{"formula": "aminated (001) facet of monoclinic HfO2 with bridge sites occupied by NH2 at 3.8 groups/nm² and OH at 3.8 groups/nm²", "case": "reaction N-H* + Ru(tmm)(CO)3 → N-Ru(CO)3(tmm·H)* (Ru(tmm)(CO)3 = tricarbonyl(trimethylenemethane)ruthenium), 1.06 nm² supercell, gas pressure 10 Pa", "xc": "transition-state theory on HSE06-D3(BJ)//r²SCAN+rVV10", "remark": "r2SCAN+rVV10 missed its lab check on sticking probabilities; a lower, reacted state exists; the product can fall back, so it assumes a further step that takes 1 s; the slab has a lower form; with estimated vibrations", "log10 of the site-normalised net rate (s⁻¹) at 150 °C, parallel reactions not considered": -14.0, "log10 of the site-normalised net rate (s⁻¹) at 250 °C, parallel reactions not considered": -13.7, "log10 of the site-normalised net rate (s⁻¹) at 350 °C, parallel reactions not considered": -13.6, "log10 of the site-normalised net rate (s⁻¹) at 450 °C, parallel reactions not considered": -13.5}
{"formula": "pristine W(110)", "case": "HfI4 adsorbed on a full inhibitor layer of aniline (bound by aniline → C6H6N* + ½ H2; 2.7 per nm²), less one molecule per cell,, in-plane cell area 1.48 nm²", "xc": "optB88-vdW//r²SCAN+rVV10", "remark": "not checked against measurements", "molecular ΔE_ads (negative for binding) [eV]": -2.25}
{"formula": "TiN(111):NH (one NH in each N site of the next layer to grow)", "case": "reaction Ru(tmm)(CO)3 → Ru(tmm)(CO)2* + CO (Ru(tmm)(CO)3 = tricarbonyl(trimethylenemethane)ruthenium), in-plane cell area 0.93 nm²", "xc": "rev-vdW-DF2//r²SCAN+rVV10", "remark": "not checked against measurements; a product has no bond to the surface, and might desorb", "energy change of reaction from isolated reactants to adsorbed products [eV]": 0.99, "reaction energy from the separated reactants to the separated products [eV]": 1.17, "desorption energy of the gaseous by-product [eV]": 0.18}
{"formula": "pristine Ru(0001)", "case": "reaction Ru(tmm)(CO)3 → C7H5O3Ru* + H* (by C-H scission; Ru(tmm)(CO)3 = tricarbonyl(trimethylenemethane)ruthenium) at a full inhibitor layer of butylphosphonic acid (bound by BuPO3H2 → PC4H10O3* + ½ H2; 5.7 per nm²), less one molecule per cell,, 1.57 nm² supercell, gas pressure 10 Pa", "xc": "transition-state theory on rev-vdW-DF2//r²SCAN+rVV10", "remark": "not checked against measurements; assumes that the H is carried off; the reference layer relaxed to a lower form; the top may be a constrained point on the way into the layer; with estimated vibrations", "log10 of the site-normalised net rate (s⁻¹) at 150 °C, parallel reactions not considered": -23.2, "log10 of the site-normalised net rate (s⁻¹) at 250 °C, parallel reactions not considered": -19.0, "log10 of the site-normalised net rate (s⁻¹) at 350 °C, parallel reactions not considered": -16.2}